- Ba2FeCd in R3m: PBEsol maximum spin magnetic moment on a single atom 2.618 μB
- NiZrF6 in Fm-3m, +0.75% biaxial strain in the (001) plane: PBEsol maximum spin magnetic moment on a single atom 1.714 μB, ΔE vs. the undeformed cell 1.291 meV atom⁻¹, average of the two in-plane principal stresses (tension taken as positive) 1.702 GPa
- Gd1 K1 Po2 in No. 194: DD-RSH-CAM maximum spin magnetic moment on a single atom 7.123 μB
- Ag3 Ru1 in No. 187: HISS (remark: doubtful) maximum spin magnetic moment on a single atom 1.870 μB
- RbFeIrAs2 in I-4m2: LDA maximum spin magnetic moment on a single atom 0.439 μB
- Ga1 Ni1 O3 in No. 194: HSE06 maximum spin magnetic moment on a single atom 1.302 μB
- Ca1 F6 Mn1 in No. 148: PBEsol+SOC maximum spin magnetic moment on a single atom 2.668 μB, largest magnitude of the atomic orbital moment μL 0.025 μB
- Cs1 Nd1 O2 in No. 166, pressurized to 8 GPa: HSE06 maximum spin magnetic moment on a single atom 2.894 μB
- Br4 Fe1 Li1 in No. 82: LAK maximum spin magnetic moment on a single atom 3.888 μB
- O3-CoO2: HSE06+D3(BJ) maximum spin magnetic moment on a single atom 1.085 μB
- MnCaSe2 in R-3m: LDA (remark: not the ground state) maximum spin magnetic moment on a single atom 4.671 μB
- RuHCl6 in C2/m, at 2 GPa: r2SCAN0 maximum spin magnetic moment on a single atom 2.066 μB
- Ga1 Pr1 Se2 in No. 6: PBEsol+SOC maximum spin magnetic moment on a single atom 1.891 μB, largest magnitude of the atomic orbital moment μL 1.669 μB
- Cd3 Ni1 O4 in No. 47: HSE12s maximum spin magnetic moment on a single atom 1.813 μB
- CsOsF6 in R-3m: PBEsol+U maximum spin magnetic moment on a single atom 2.167 μB
- BaRuAsO6 in P312: r2SCAN (remark: not the ground state) maximum spin magnetic moment on a single atom 1.734 μB